DFT results

wurtzite zinc monoxide, sulfur–vacancy complex (S_O–V_Zn), charge -1, spin 1/2, about Cs symmetry, nucleus: Zn with 4 O at 1.90 to 2.03 Å, 4.14 Å from the atom with the most spin, mean of 2 alike by DD-PBE0 on HSE06 geometries (remark: this charge is never the stable one; the isotropic part lacks core polarization) => ⁶⁷Zn isotropic hyperfine interaction A_iso -3.87 MHz, ⁶⁷Zn anisotropic hyperfine constant b (A∥ = a + 2b) -0.34 MHz